DFT results

We ran CCSD(T)//ωB97X-D3(BJ) on the gas-phase dissociative ionization e⁻ + MeCp → C5H4⁺ (SMILES [C]1C=CC=C1) + CH3 + 2 e⁻ (parent molecule: methylcyclopentadienyl radical) (remark: not checked against measurements) and found that its thermochemical threshold energy at 0 K is 13.10 eV.
We ran transition-state theory on optB88-vdW//r²SCAN+rVV10 on the reaction O-H* + RuO4 → O-RuO3(OH)* at a full inhibitor layer of acetic acid (bound by AcOH + OH* → C2H3O2* + H2O; 3.4 per nm²), less one molecule per cell, on a-SiO2 with an OH site density of 4.1 sites/nm² (at a gas pressure of 10 Pa, in a 1.45 nm² simulation cell) (remark: not checked against measurements; one patch of a glass that a learned potential made; the product can fall back, so it assumes a further step that takes 1 s; the slab has a lower form; with estimated vibrations) and found that its log10 of the net rate per site in s⁻¹, ignoring competing reactions (150 °C) is -19.2, its log10 of the net rate per site in s⁻¹, ignoring competing reactions (250 °C) is -17.8 and its log10 of the net rate per site in s⁻¹, ignoring competing reactions (350 °C) is -16.9.
When a free-standing (111) film of 5 cation layers cut from polar orthorhombic (Pca21) ZrO2 (polar axis c, 1×2 cell, with 3 × (F⁻ added on the positive face and O replaced by F on the negative face) per 92 Å² cell) is calculated with one-shot HSE06 on r²SCAN+rVV10 orbitals and geometries (remark: this method missed its lab check; the k-mesh can miss a band edge), the ionisation energy (from the bulk band edge, polarization's positive face) is 7.85 eV and the ionisation energy (from the bulk band edge, polarization's negative face) is 7.47 eV.
When the initially bare β-Si3N4(10-10) surface after substitution of 3 Cl for each of 0.8 N atoms per nm² (A = 1.32 nm² per surface cell) is calculated with HSE06//r²SCAN+rVV10 (remark: a rebuilt layer, which a real surface needn't reach), the shift of the vacuum level from the unmodified surface (against the potential deep in the slab) is -0.05 eV.
When Te-doped InAs (F-43m, 6.6×10²⁰ cm⁻³, 3.7% of As sites substituted) (r2SCAN+rVV10 cell dimensions of the dopant-free crystal, periodic dopants in the neutral charge state, local point group -43m) is calculated with r2SCAN meta-GGA (remark: not checked against measurements), the mean nearest-neighbor distance of Te is 2.868 Å, the displacement of Te from the lattice site is 0.00 Å and the mean nearest-neighbor distance of the replaced atom in the undoped host is 2.634 Å.
We ran DFT-LDA on wz-AlN:Zn,V with 4.17% Zn and 2.08% V as percentages of all cation sites (unstressed, disorder represented by a single Al45Zn2VN48 quasirandom cell) (remark: the same calculation in HSE06 missed its lab check) and found that its calculated band gap (counting any defect levels) is 1.40 eV.
When the reaction Mo(C6H6)2 → C12H11Mo* + H* (by C-H scission) at a full inhibitor layer of butanethiol (bound by BuSH → C4H9* + S* + ½ H2; 2.7 per nm²), less one molecule per cell, on W(110) (clean surface) (at a gas pressure of 10 Pa, in a 1.48 nm² simulation cell) is calculated with transition-state theory on optB88-vdW//r²SCAN+rVV10 (remark: not checked against measurements; a by-product's leaving isn't counted; a higher saddle may lie on the way; a spectator ligand has slipped on or left its metal; a structure isn't fully relaxed; an unconfirmed saddle; assumes that the H is carried off; other bonds change too; the inhibitors move aside, over an unknown barrier; with estimated vibrations), the log10 of the net rate per site in s⁻¹, ignoring competing reactions (150 °C) is 4.1, the log10 of the net rate per site in s⁻¹, ignoring competing reactions (250 °C) is 4.2 and the log10 of the net rate per site in s⁻¹, ignoring competing reactions (350 °C) is 4.1.
We ran scalar-relativistic r²SCAN on the Na–Kr pair (neutral atoms, isolated) (lowest-energy state found, ratio of the interatomic potential to the unscreened nuclear repulsion) (remark: not checked against measurements) and found that its screening function (1.8 Å apart) is 0.00156, its screening function (2 Å apart) is 0.000852, its screening function (2.2 Å apart) is 0.000467, its screening function (2.4 Å apart) is 0.000263, its screening function (2.6 Å apart) is 0.000155 and its screening function (2.8 Å apart) is 9.74e-05.
We ran HISS on the La_Hf–V_O complex in monoclinic hafnia (oxygen site having 3 hafnium neighbours, mean distance 2.08 Å, excess of spin-up over spin-down worth 1 μB at charge 0 and 0 μB at charge -1) (remark: such values missed their lab check) and found that its vertical emission energy if radiative (electron capture at charge 0) is 0.35 eV and its vertical photoionization energy (electron release from charge -1) is 2.34 eV.
When the reaction SiCl2(g) + Cl* → SiCl3* (insertion in a surface bond) at a surface Si atom on Cl-covered Si0.75Ge0.25(001)-(2×1) under −1.0% epitaxial strain, commensurate with Si (lateral cell area of 2.36 nm²) is calculated with RPBE//r²SCAN+rVV10 (remark: not checked against measurements; one random arrangement of the alloy), the activation barrier (from the adsorbed state) is 0.81 eV, the transition-state energy (relative to the separated reactants) is 0.97 eV, the reverse barrier is 1.42 eV and the overall barrier (largest rise from any state to a later one) is 0.97 eV.
When the reaction Cu(hfac)2* → Cu(hfac)* + hfac* on Al-terminated θ-CuAl2(001) precovered with 1.1 hfac per nm² (1.83 nm² cell, hfac: hexafluoroacetylacetonate) is calculated with harmonic transition-state theory on optB88-vdW//rev-vdW-DF2 (remark: the same calculation in rev-vdW-DF2 missed its lab check on clean surfaces' barriers; the layer rearranges into a higher form than its reference, and a lower one may exist; only an estimate, as no saddle converged; may be too fast, as any rise to the separated fragments isn't counted), the log10 of the reaction probability per collision from the gas (300 °C, if the layer doesn't block it) is 0.0.
We ran PBEsol on HSE06 geometries on O on N's site next to interstitial H in wurtzite AlN [P63mc] (charge +1, spin 1/2, about Cs symmetry, nucleus: N with 4 Al at 1.89 to 1.92 Å and 1 H at 2.14 Å, 2.14 Å from the atom with the most spin) (remark: this charge is never the stable one) and found that its isotropic ¹⁴N hyperfine coupling a is 7.26 MHz, its axial ¹⁴N hyperfine coupling b (A∥ = a + 2b) is 2.83 MHz, its quadrupole coupling eQVzz/h of ¹⁴N is 0.22 MHz and its net spin on the atom (in its Voronoi cell) is 0.052 electrons.
When (cyclopentadienyl)tris(dimethylamido)hafnium adsorbed on a full inhibitor layer of trichloro(propyl)silane (bound by Si(nPr)Cl3 → SiC3H7Cl2* + Cl*; 2.0 per nm²) on Cu(111) (clean surface) (slab cell with a surface area of 1.48 nm²) is calculated with rev-vdW-DF2//r²SCAN+rVV10 (remark: not checked against measurements), the molecular adsorption energy (negative if bound) is -0.75 eV.
We ran detailed balance with unit sticking on r²SCAN+rVV10//rev-vdW-DF2 on SiBrI3 adspecies on the Si termination of tetragonal WSi2(112) (remark: the same calculation in rev-vdW-DF2 missed its lab check on binding energies; an adsorbate has partly split; some starts fell apart, so it may be short-lived) and found that its log10 of the desorption rate constant in s⁻¹ (200 °C) is -5.1, its log10 of the desorption rate constant in s⁻¹ (300 °C) is -1.4 and its log10 of the desorption rate constant in s⁻¹ (400 °C) is 1.2.
When the asymmetric 33.6° grain boundary (-2 -13 5)/(-3 -3 2) (Σ33) in CsCl-type NiAl is calculated with r²SCAN + Landauer transport (remark: this method missed its lab check on pure metals' clean boundaries), the specific resistance is 0.911 fΩ m², the mean electron reflection probability (incident from the (-2 -13 5) grain) is 47.3 %, the mean electron reflection probability (incident from the (-3 -3 2) grain) is 50.0 % and the Landauer conductance per area is 0.5339 ×10¹⁵ S/m².
When one H substituting for O in amorphous In-Ga-Zn oxide (In:Ga:Zn = 1:2:1) (Fermi energy set to the CBM, with respect to ½O2 and ½H2) is calculated with r2SCAN meta-GGA (remark: a learned potential made the glass; not checked against measurements; some of its traps are shallow in r2SCAN, and may ionise in a larger cell), the standard deviation over sites of the formation energy (charge -1) is 0.53 eV.
When the reaction O-[C3H9Si]* + MoO2Cl2 → O-MoOCl2(O[C3H9Si])* at a full inhibitor layer of (dimethylamino)trimethylsilane (bound by SiMe3(NMe2) + H* → SiC3H9* + C2H7N; 3.9 per nm²), less one molecule per cell, on a-Ta2O5 with an OH site density of 4.7 sites/nm² (slab cell with a surface area of 1.27 nm²) is calculated with optB88-vdW//r²SCAN+rVV10 (remark: not checked against measurements; one patch of a glass that a learned potential made; the slab has a lower form), the transition-state energy (relative to the separated reactants) is 1.07 eV, the activation barrier (from the adsorbed state) is 1.89 eV and the reaction energy (from the separated reactants to the adsorbed products) is -0.46 eV.
When off-center Cl on Si's site in W5Si3 [I4/mcm] (the 4a Si site) is calculated with RPBE + defect scattering theory (remark: not checked against measurements; spin-orbit coupling would change it), the residual resistivity in the dilute limit (averaged over directions) is 40.3 μΩ cm per at.%.
When tetragonal P42/nmc Hf0.5Zr0.5O2 co-doped with V on 12.5% of cation sites and N on 6.25% of anion sites (unstressed, disorder represented by a single Hf14Zr14V4O60N4 quasirandom cell) is calculated with r²SCAN+rVV10 (remark: not checked against measurements; the tetragonal cell is distorted, and is tetragonal only on average), the calculated band gap (counting any defect levels) is 2.32 eV.
When the reaction HCO* → CH* + O* on N/Ti-terminated TiN(100) is calculated with optB88-vdW//rev-vdW-DF2 (remark: not checked against measurements), the reaction energy (each species adsorbed separately) is -0.14 eV.
We ran LC-ωPBE-D3(BJ)/SMD//B3LYP-D4 on aqueous Hf–N bond scission via acid hydrolysis with H3O⁺ in a Hf(OH)3-NH2 cluster representing the oxidized surface of hafnium nitride (with 3 extra water molecules treated explicitly, 1 mol L⁻¹ etchant, via hydrolysis) (remark: this method missed its lab check; the change with temperature is unreliable; the metal has fewer neighbors than in many solids, so may react far more easily than its film; the metal may hold too few waters; ωB97M-V's barriers on metals are below measured ones) and found that its log10 of the Eyring rate per bond in s⁻¹ (80 °C, 1 mol/L of etchant) is 5.1 and its log10 of the Eyring rate per bond in s⁻¹ (160 °C, 1 mol/L of etchant) is 6.6.
When the gas-phase reaction WI6 + NH3 → WI5(NH2) + HI is calculated with ωB97M-V//PBE0-D3(BJ) (remark: not checked against measurements), the reaction enthalpy at 298 K is -19.9 kJ/mol, the Gibbs energy of reaction at 298 K and 1 bar is -28 kJ/mol, the Gibbs energy of reaction at 500 K and 1 bar is -34 kJ/mol and the Gibbs energy of reaction at 700 K and 1 bar is -42 kJ/mol.
We ran GGA-PBEsol on the fcc Al/CsCl-type NiAl interface with (111)/(110) orientation (stacking from bottom to top, 10:6 coincidence cell, strain ≤ 0.7%, close-packed rows rotated by 19° from one crystal to the next) (remark: the same calculation in r2SCAN missed its lab check; an idealized interface) and found that its work of adhesion (between the lower Al and the upper NiAl) is 2.34 J/m².
We ran HSE06 on r²SCAN geometries on a Ga atom (bonded to 5 O; 3.44 Å from the defect) at interstitial H (charge +1; as a hydroxyl; nearest metals Ga at 2.5 Å, Ga at 2.6 Å, In at 2.7 Å, In at 2.8 Å and In at 2.9 Å) in indium gallium oxide (amorphous, 2 In per 1 Ga) (remark: such values missed their lab check; a learned potential made the glass) and found that its quadrupole coupling C_Q of ⁷¹Ga is -20.2 MHz.
When the B_Si–V_Si complex in zincblende GeSi [No. 216] (an ordered alloy, charge -1, spin 1, about Cs symmetry, nucleus: Ge with 3 Si at 2.42 to 2.43 Å, 3.54 Å from the atom with the most spin, mean of 2 alike) is calculated with HSE06 hybrid DFT, the net spin on the atom (in its Voronoi cell) is 0.330 electrons, the net s spin on the atom (in its PAW sphere) is 0.057 electrons, the net p spin on the atom (in its PAW sphere) is 0.140 electrons and the net d spin on the atom (in its PAW sphere) is 0.001 electrons.
We ran r2SCAN meta-GGA on an O atom (bonded to 1 In, 1 Ga and 1 Zn; to 1 In, 1 Ga and 2 Zn without the defect; 3.61 Å from the defect) at an O vacancy holding two H (charge 0; as one H on metal and a hydroxyl; the missing O was bonded to 3 In; nearest metals In at 2.0 Å, In at 2.1 Å, In at 2.3 Å, Zn at 3.0 Å and Zn at 3.2 Å) in amorphous InGaZnO4 (remark: such values missed their lab check; a learned potential made the glass; it may ionize in a larger cell; includes a lasting rearrangement of the glass) and found that its quadrupole coupling C_Q of ¹⁷O is 5.77 MHz and its field-gradient asymmetry η is 0.40.
When a capacitor stack at 0 V (film: wurtzite AlN (0001), both electrodes: Co (0001)) (8 cation planes thick, hcp Co strained to fit the film, abrupt single-domain model) is calculated with r²SCAN+rVV10 (remark: not checked against measurements; an electrode reconstructed), the out-of-plane electric field in the film (negative if it opposes the polarization) is 0.9 MV/cm.
We ran r²SCAN+rVV10 with PBEsol's Born charges and ε∞ on rutile TiO2 ((100) film at -0.5% biaxial strain, space group Pnnm, the ideal rutile cell's axes, single domain at 0 K and fixed strain) (remark: this method missed its lab check; undoped rutile TiO2 comes out much too soft) and found that its permittivity between fields of ±1 MV/cm (normal to the film) is 205, its polarization induced by 1 MV/cm (normal to the film) is 18.07 μC/cm² and its energy density stored at 1 MV/cm (normal to the film) is 8.16 J/cm³.
When Si(OEt)4 adsorbed on Si(100)-(2×1), with one H on each dimer atom (coverage 0.85 per nm², intact) is calculated with ωB97M-V//r²SCAN+rVV10 (remark: not checked against measurements), the adsorption energy (negative if bound) is -0.69 eV.
We ran LDA on r²SCAN geometries on 1/3[-12-10](10-11) slip in Mg (magnesium metal) [No. 194] (remark: not checked against measurements) and found that its unstable stacking fault energy (relaxed only along the normal) is 337 mJ/m².
When one Hf atom on free-standing monolayer 1H-MoSe2 with one Mo vacancy is calculated with rev-vdW-DF2 on r²SCAN+rVV10 geometries (remark: not checked against measurements; a trap on the path costs more to leave; leaving the opening costs more), the barrier to pass through the sheet from where it lands is 0.12 eV.
We ran optB88-vdW//rev-vdW-DF2 on ring opening of adsorbed cyclo[C(C)CCHCHCH] to CCHCHCHCC* on Rh(111) (remark: not checked against measurements) and found that its reaction energy (each species adsorbed separately) is -0.47 eV.